| Crystal | Space group | Case | Functional | Remark | Result | measured |
|---|---|---|---|---|---|---|
| CuAuSn | F-43m | - | GGA-PBEsol | - | near-Fermi-level density of states (DOS, window half-width ≈ 0.2 eV) 0.337 states/eV per atom; mean carrier speed at the Fermi energy 12.14 10⁵ m/s; modulus of rigidity (Hill average) 18.76 GPa; isotropic Young's modulus in the Voigt–Reuss–Hill (VRH) scheme 53.13 GPa; elastic modulus C11 127.9 GPa; elastic modulus C12 93.84 GPa | - |
| La₂TiNbGe₂ | P-4m2 | - | r²SCAN | - | near-Fermi-level density of states (DOS, window half-width ≈ 0.2 eV) 0.827 states/eV per atom | - |
| Tl₂SnPbSe₃ | Cm | using the Tl₂SnPbS₃ cell parameters | GGA-PBEsol | - | near-Fermi-level density of states (DOS, window half-width ≈ 0.2 eV) 0.061 states/eV per atom | - |
| TiCu | Pmma | - | GGA-PBEsol | doubtful: it relaxed to a cell whose proportions differ from the given one's by over 8% | near-Fermi-level density of states (DOS, window half-width ≈ 0.2 eV) 1.067 states/eV per atom; mean carrier speed at the Fermi energy 2.837 10⁵ m/s; degree of spin polarisation around E_F 1.47 %; modulus of rigidity (Hill average) 48.10 GPa; isotropic Young's modulus in the Voigt–Reuss–Hill (VRH) scheme 129.6 GPa; highest spin magnetic moment among all atomic sites 0.184 Bohr magnetons | TiCu (amorphous): Young's modulus 98.6 GPa |
| MgSnCu₄ | F-43m | - | DFT-LDA | - | near-Fermi-level density of states (DOS, window half-width ≈ 0.2 eV) 0.143 states/eV per atom | - |
| TaAs₂ | P4/nmm | - | HSE | - | near-Fermi-level density of states (DOS, window half-width ≈ 0.2 eV) 0.326 states/eV per atom | - |
| Al₂ScPd₂ | C2/m | using the Mg₂ScPd₂ cell parameters | GGA-PBEsol | - | near-Fermi-level density of states (DOS, window half-width ≈ 0.2 eV) 0.333 states/eV per atom; direction-averaged Drude plasma frequency 4.143 eV; mean ρ_0 × λ over crystal directions 18.26 10⁻¹⁶ Ω m² | - |
| MgY₂Li | P4mm | - | vdW-DF | - | near-Fermi-level density of states (DOS, window half-width ≈ 0.2 eV) 1.214 states/eV per atom; mean carrier speed at the Fermi energy 2.143 10⁵ m/s | - |
| Ba2O | P4/nmm | - | DFT-LDA | - | near-Fermi-level density of states (DOS, window half-width ≈ 0.2 eV) 0.723 states/eV per atom | - |
| TiNi₂Si | Fm-3m | - | r2SCAN+rVV10 | - | near-Fermi-level density of states (DOS, window half-width ≈ 0.2 eV) 0.575 states/eV per atom; mean carrier speed at the Fermi energy 3.223 10⁵ m/s | - |
| Sr₂MnO₂F₂ | I4/mmm | using the Sr₂CuO₂F₂ cell parameters | r²SCAN | - | near-Fermi-level density of states (DOS, window half-width ≈ 0.2 eV) 0.332 states/eV per atom; degree of spin polarisation around E_F -77.18 %; highest spin magnetic moment among all atomic sites 2.976 Bohr magnetons | - |
| Ni7Ag | Fm-3m | on the lattice of Pd7Ag | PBEsol+SOC | doubtful | near-Fermi-level density of states (DOS, window half-width ≈ 0.2 eV) 2.171 states/eV per atom | - |
| AlBNP | Pmm2 | (010) plane strained biaxially by -3% | GGA-PBEsol | - | near-Fermi-level density of states (DOS, window half-width ≈ 0.2 eV) 0.171 states/eV per atom; mean carrier speed at the Fermi energy 8.402 10⁵ m/s; mean in-plane stress (negative in compression) -4.952 GPa | - |
| SrMgCu₂Zn₂ | P-3m1 | - | GGA-PBEsol | - | near-Fermi-level density of states (DOS, window half-width ≈ 0.2 eV) 0.442 states/eV per atom | - |
| Sc₂AlHg | Fm-3m | - | GGA-PBEsol | - | near-Fermi-level density of states (DOS, window half-width ≈ 0.2 eV) 0.876 states/eV per atom; mean carrier speed at the Fermi energy 2.621 10⁵ m/s | - |
| Sc₂Zr₂Cu | I4/mmm | - | rev-vdW-DF2 | - | near-Fermi-level density of states (DOS, window half-width ≈ 0.2 eV) 1.319 states/eV per atom | - |